Simulation summary

the aqueous cleavage of the Si-N bond of Si(NH2)2-NH in the ring Si(NH2)2NH(SiH2NH) (a cluster model of silicon nitride) by acid hydrolysis with H3O⁺, 3 further explicit waters, etchant at 1 mol/L, a second alternative to the lowest path found, associative path by ωB97M-V/SMD//B3LYP-D4 (remark: this method missed its lab check; a structure keeps a stray imaginary mode; ωB97M-V's Si-N barriers are far below those from measured etch rates) → effective activation Gibbs energy at 25 °C (maximum rise above the lowest preceding minimum, reactants included) 14.9 kJ/mol
free-standing h-BN monolayer with one hexagonal ring removed and its 6 rim atoms each terminated with one H, plus one Pt adatom by rev-vdW-DF2 on r²SCAN+rVV10 geometries (remark: not checked against measurements; a trap on the path costs more to leave; the highest hop lies on one face, not in the crossing) → ΔE‡ for passage through the sheet, relative to the landing site 0.56 eV
Mo (Im-3m), randomly placed P atoms on Mo sites, 6.0 per 100 lattice sites by LDA on PBEsol geometries → Fermi-level DOS per atom 0.61 states/(eV atom)
short-circuited Pd(111)/Pca2_1-Hf0.5Zr0.5O2(001)/Pd(111) heterostructure, thickness = 8 cation planes, ordered alloy configuration, misfit strain applied to the fcc Pd electrodes, abrupt interfaces and a single domain assumed, polarization w.r.t. nonpolar cubic fluorite by PBEsol on r²SCAN+rVV10 geometries (remark: the same calculation in r2SCAN+rVV10 missed its lab check; the electrode is strained by up to 5.4%; includes any change in the interface's bonding) → ferroelectric modulation of the electron barrier height (polarisation away from minus towards the electrode) -0.31 eV
Mg in place of one Si atom 1.5 Å below the Si-terminated IrSi(011) surface, axes b < a < c by rev-vdW-DF2 (remark: this method missed its lab check on pure metals) → E_f(Mg_Si) with respect to solid Mg and Si 1.61 eV
reaction [Ce(H2O)8]³⁺ + C6H4O2²⁻ ⇌ [Ce(C6H4O2)(H2O)7]⁺ + H2O in aqueous solution, ligand, in any protonation state: catecholate by ωB97M-V/SMD//B3LYP-D4 with no outer waters (remark: this method missed its lab check; the method's mean absolute error on like measurements is 8.1 log units) → base-10 logarithm of the binding constant K at 25 °C 24.2, ΔrG° at 25 °C -138.3 kJ/mol
hydroxylated α-Al2O3(0001), with 15.3 bridging OH per nm², band of the O-H stretch of hydrogen-bonded OH bonded to two Al and Hf (2 modes per cell) at the reacting site after the step O-H* + Hf(MeCp)2Me(OMe) → O-Hf(MeCp)2(OMe)* + CH4, 1.4 nm² cell by r²SCAN+rVV10 (remark: the product may have lower forms) → mean length of the bonds involved in the stretch 0.981 Å, Cartesian harmonic force constant k coupling the two atoms along their bond 40.6 eV/Å², length of the H···O hydrogen bond 1.98 Å
AlH(CH3)2 adsorbed on Al-terminated Al3Ta(110) by RPBE//rev-vdW-DF2 (remark: the same calculation in rev-vdW-DF2 missed its lab check) → ΔE_ads (negative for stable adsorption) -1.01 eV, formation energy relative to Al(s), CH4(g) and H2(g) 0.80 eV